Simulation summary

formula; space group; functional; result
Hf5Co; Cmcm; r²SCAN; magnetic moment 0.00 μB per atom
Ba₃S₆Sc₂; I4/mmm, no. 139; r²SCAN; formation energy -2.34 eV per atom